First-principles data

Crystal & Space group & Functional & Remark & Bulk-to-shear modulus ratio & Speed of longitudinal sound waves [km/s] & Shear sound velocity [km/s] & Mean acoustic wave velocity [km/s] & ΘD [K] & Minimum lattice thermal conductivity [W/(m·K)] \\
\hline
YCo2Al9 & P6/mmm, No. 191 & r²SCAN & metallic, and in good metals electrons carry most of the heat & 1.79 & 6.86 & 3.88 & 4.32 & 503 & 1.2 \\
CuCr4Se8 & F-43m, No. 216 & r²SCAN & metallic, and in good metals electrons carry most of the heat & 2.22 & 4.06 & 2.15 & 2.41 & 261 & 0.62 \\
CaAgGa3 & I4mm, No. 107 & r²SCAN & metallic, and in good metals electrons carry most of the heat & 2.51 & 4.09 & 2.09 & 2.34 & 257 & 0.63 \\
Mo2Cr & Cmcm & r²SCAN & metallic, and in good metals electrons carry most of the heat & 1.77 & 6.28 & 3.56 & 3.96 & 484 & 1.3 \\
BaGaAlTe4 & P4/nbm, No. 125 & r²SCAN+rVV10 & - & 1.69 & 3.04 & 1.75 & 1.94 & 177 & 0.34 \\
Ba2MgCu3As4 & P-4m2, No. 115 & r²SCAN & metallic, and in good metals electrons carry most of the heat & 1.75 & 4.35 & 2.47 & 2.75 & 297 & 0.68 \\
Sr2RhZn3 & Pmm2, No. 25 & r²SCAN & metallic, and in good metals electrons carry most of the heat & 2.17 & 3.74 & 2.00 & 2.23 & 230 & 0.52 \\
Ni3Sb2Te2 & C2/m & r²SCAN & metallic, and in good metals electrons carry most of the heat & 2.07 & 4.27 & 2.32 & 2.58 & 285 & 0.68 \\
SrCaCu2F8 & I-4, No. 82 & r²SCAN & - & 2.70 & 5.18 & 2.58 & 2.90 & 362 & 1.0 \\
Mg2Ni2In3 & C2/m, No. 12 & r²SCAN & metallic, and in good metals electrons carry most of the heat & 2.41 & 4.34 & 2.25 & 2.51 & 282 & 0.70 \\
calcium dodecaboride & Fm-3m, No. 225 & r²SCAN & metallic, and in good metals electrons carry most of the heat & 1.04 & 13.3 & 8.61 & 9.44 & 1398 & 4.2 \\
Li13Si4 & Pbam, No. 55 & r²SCAN & metallic, and in good metals electrons carry most of the heat & 1.15 & 7.48 & 4.75 & 5.22 & 622 & 1.5 \\
CuMg14AlO16 & P4/mmm, No. 123 & r²SCAN & - & 1.38 & 9.25 & 5.61 & 6.20 & 878 & 2.6 \\
Sc4MgPd2Zn & R-3m, No. 166 & r²SCAN & metallic, and in good metals electrons carry most of the heat & 2.78 & 5.02 & 2.48 & 2.78 & 310 & 0.78 \\
manganese(IV) oxide & Pbcn, No. 60 & r²SCAN+U & - & 1.58 & 8.95 & 5.24 & 5.81 & 828 & 2.5 \\
BaSr2WO6 & P2_1/c, No. 14 & r²SCAN & - & 2.24 & 5.06 & 2.68 & 2.99 & 356 & 0.92 \\